Simulation summary

When amorphous B50Y28Mg22 oxide is calculated with r2SCAN with HSE06's shift (remark: a learned potential made the glass), the calculated E_g (Tauc) is 6.537 eV and the refractive index at a wavelength of 633 nm is 1.722.
We ran r2SCAN with HSE06's shift on amorphous Al76Hf15Si9 oxide (remark: a learned potential made the glass) and found that its calculated E_g (Tauc) is 5.922 eV and its refractive index at a wavelength of 633 nm is 1.741.